r2SCAN meta-GGA predicts that a dilute Cr impurity in Ta₄Nb₂C₅ in C2/m has a dissolution energy of chromium of 0.61 eV, an enthalpy of dissolution per Cr atom at saturation of 0.61 eV and a lattice volume change per dissolved chromium atom of -1.8 Å³.